Calculated properties

Task: estimate the rev-vdW-DF2 result for the reaction Ru(Me-amd)2(CO)2* → Ru(Me-amd)2(CO)* + CO* on Ru(0001) precovered with 23.9 B per nm² (1.59 nm² cell, Me-amd: N,N'-dimethylacetamidinate) (remark: the barrier may be too high, as the path starts above the reactants' lowest state; the surface itself rearranges; the search may have missed a lower arrangement of the layer).
Answer: stretched Ru-C bond length in the TS geometry (bond breaking) 3.11 Å, imaginary frequency of the transition state (magnitude, rigid slab) 41 cm-1, net atomic Bader charges summed over the adsorbate in the transition state -2.99 e and ZPE correction to the forward barrier -0.05 eV